Task: estimate the r2SCAN result for CSi7 (space group P-4m2) (+3% uniaxial strain along [110], other dimensions held).
Answer: mean distance to the nearest neighbour 2.241 Å, shortest distance from C to its first shell of neighbours 2.103 Å and longest distance from C to its first shell of neighbours 2.103 Å

Q: What does HSE06 give for beta-TaLi3O4 (space group C2/c) (+2% uniaxial strain along [001], other dimensions held)?
A: The mean distance to the nearest neighbour is 1.986 Å, the shortest distance from O to its first shell of neighbours is 1.884 Å and the longest distance from O to its first shell of neighbours is 2.269 Å.

Q: What does r2SCAN give for Y8Te3 (space group R-3m) (on the lattice of Y8Se3)?
A: The mean distance to the nearest neighbour is 3.146 Å and the mean distance from the Te site to its 6 nearest neighbours is 2.991 Å.

Q: What does r2SCAN give for GaAg2NiLa4 (space group R-3m) (on the lattice of La4AuAg2Ga)?
A: The mean distance to the nearest neighbour is 3.185 Å and the mean distance from the Ni site to its 8 nearest neighbours is 3.204 Å.

Task: estimate the r2SCAN result for PbSe (space group P42/mnm) (on the lattice of HgSe).
Answer: mean distance to the nearest neighbour 2.634 Å and mean distance from the Pb site to its 4 nearest neighbours 2.711 Å

Q: What does rVV10 give for RuF2Cl2 (space group Cmmm) (on the lattice of RuF2Br2)?
A: The mean distance to the nearest neighbour is 2.106 Å and the mean distance from the Cl site to its 2 nearest neighbours is 2.437 Å.

Task: estimate the r2SCAN result for AgCNS (space group C2/c) (+3% uniaxial strain along [100], other dimensions held).
Answer: mean distance to the nearest neighbour 1.527 Å, shortest distance from S to its first shell of neighbours 1.640 Å and longest distance from S to its first shell of neighbours 1.640 Å

Q: What does rev-vdW-DF2 give for VWS3Se (space group R3m) (on the lattice of NbWS3Se)?
A: The mean distance to the nearest neighbour is 2.423 Å and the mean distance from the V site to its 6 nearest neighbours is 2.433 Å.

Task: estimate the r2SCAN result for Al4N3P (space group R3m) (on the lattice of Ga4N3P).
Answer: mean distance to the nearest neighbour 1.975 Å and mean distance from the Al site to its first shell of neighbours 1.994 Å

Task: estimate the r2SCAN result for AlAg6Co (space group P4/mmm) (on the lattice of CoPt6Al).
Answer: mean distance to the nearest neighbour 2.737 Å and mean distance from the Ag site to its 12 nearest neighbours 2.744 Å

Q: What does PBEsol give for Sn3Cu7Au2 (space group P3m1) (on the lattice of Ni2Cu7Sn3)?
A: The mean distance to the nearest neighbour is 2.529 Å and the mean distance from the Au site to its 14 nearest neighbours is 2.787 Å.

Task: estimate the r2SCAN result for ordered GaP0.8As0.2 (space group R-3m) (on the lattice of In5P4As).
Answer: mean distance to the nearest neighbour 2.549 Å and mean distance from the Ga site to its 6 nearest neighbours 2.805 Å